Within r2SCAN, CuAuF5 [P-1] is found to have an absolute value of the nuclear quadrupole coupling constant of gold of 265 MHz and a highest Au NQR frequency of 133 MHz. Within r²SCAN + SOC, Ce2CrN3 [Immm] is found to have a magnetocrystalline anisotropy constant of 1.97 MJ/m³ and a magnetocrystalline anisotropy energy of 1.0 meV per magnetic atom. Within r²SCAN + SOC, CuAuAl2O4 [P-6m2] (remark: The undoped crystal's own electrons and holes change the coefficient by 10 μV/K or more up to 10¹⁸ per cm³ at 900 K, and the second set's often at heavier doping and lower temperature too. Those values hang on the gap, and on giving electrons and holes the same relaxation time. r2SCAN usually makes a gap too narrow. HSE06 gives these bands a gap of 2.11 eV) is found to have an intrinsic carrier concentration ni at T = 600 K of 6.1e+14 cm^-3. A C dopant on a N site (C_{N}) in non-crystalline Si₄₀N₄₀O₂₀ was studied in HSE06 (remark: this method missed its lab check in oxides; a learned potential made the glass), where its SD of vertical charge transition level from E_VBM across defect sites (q: +2 → +1) equals 1.55 eV, its SD of vertical charge transition level from E_VBM across defect sites (q: 0 → -1) equals 0.66 eV and its SD of vertical charge transition level from E_VBM across defect sites (q: -1 → 0) equals 0.65 eV. Sr₂FeRuO₆ [Fm3̄m, cubic] was studied in r²SCAN + SOC, where its m_orb(Fe) for M ∥ [1 1 1̄] equals 0.018 Bohr magnetons, its m_orb(Ru) for M ∥ [1 1 1̄] equals -0.013 Bohr magnetons, its m_orb(Fe) for M ∥ [1 1̄ 0] equals 0.018 Bohr magnetons and its m_orb(Ru) for M ∥ [1 1̄ 0] equals -0.015 Bohr magnetons. Within r²SCAN + SOC, Ti₆MnGe₂ [P6̄2m, hexagonal] is found to have an orbital contribution to the Mn magnetic moment with spins oriented along the c axis of 0.003 Bohr magnetons and a Mn orbital moment for magnetization along the a axis of 0.001 Bohr magnetons. Mobile holes (h⁺) in β-gallium monoselenide was studied in HSE06 + SOC, where its thermopower S with 1e+21 carriers/cm³ at 300 K equals 27 μV/K. Within r²SCAN+rVV10, CHN₅O₃ [Cc, monoclinic] is found to have a root-mean-square displacement of nitrogen atoms along a at 298 K of 0.136 Å, a √⟨u_b²⟩ of N at 298 K of 0.137 Å, a square root of the c-axis mean-square displacement (MSD) of N at 298 K of 0.138 Å, a root-mean-square displacement of oxygen atoms along a at 298 K of 0.147 Å, a √⟨u_b²⟩ of O at 298 K of 0.166 Å and a square root of the c-axis mean-square displacement (MSD) of O at 298 K of 0.171 Å.